Simulation summary

Compound; Symmetry; Method; Result
BaAgZrF7; Pnma; DFT-r2SCAN; "field gradient Vzz (Zr) 7.05 ×10²¹ V/m²; field gradient's asymmetry (Zr) 0.64; quadrupole coupling size (Zr) 30.0 MHz; highest NQR line (Zr) 8.42 MHz"
KYb3F10; Fm-3m; r2SCAN shifted to the HSE06 gap; "refractive index at long wavelengths 1.47; electronic permittivity 2.17; refractive index at 589 nm 1.48; Abbe number 150; onset of direct absorption at 1 per μm 6.46 eV; calculated onset above band gap 0.00 eV"
PdSn(BO3)2; P-1; DFT-r2SCAN; "elastic constant (C24) -18.3 GPa; elastic constant (C25) 8.0 GPa; elastic constant (C26) 14.0 GPa; elastic constant (C34) -31.5 GPa; elastic constant (C35) 12.6 GPa; elastic constant (C36) 7.4 GPa"
Ba4CaCu2V4F28; C2; r2SCAN+U; site moments (Cu) -0.74 μB